First-principles data

strontium pyroantimonate weberite, start: HSE06 / G₀W₀@HSE06 (with r2SCAN's spin-orbit coupling added) / lowest direct HSE06+G0W0 bandgap with SOC 4.83 eV / G0W0+SOC offset of the lowest direct gap above the band gap (HSE06 starting point) 0.31 eV
rhombohedral Lu₂SiI₂ (R3̄m), start: HSE06 / G₀W₀@HSE06 (with r2SCAN's spin-orbit coupling added) / lowest direct HSE06+G0W0 bandgap with SOC 1.17 eV / G0W0+SOC offset of the lowest direct gap above the band gap (HSE06 starting point) 0.51 eV